First-principles data

Calculations on hexafluoroacetylacetone (enol) adsorbed on Si(110), with one H on each top Si atom (coverage 0.80 per nm², intact) with r2SCAN+rVV10 (remark: at best metastable, as a reacted form is lower in r2SCAN+rVV10) yield a surface preparation energy (distortion to the adsorption geometry) of 0.01 eV, a molecular deformation energy on adsorption of 0.01 eV, an interaction energy between the deformed adsorbate and the deformed surface of -0.47 eV and a nonlocal dispersion contribution to the adsorption energy of -0.34 eV.